Simulation summary

Calculations on NaLiMg4In2Se8 (Pm) with LDA (remark: doubtful: it includes the strain energy of another functional's geometry) yield a mixing energy relative to NaMg2InSe4 and LiMg2InSe4 in the Ama2 structure of 3.827 meV per atom.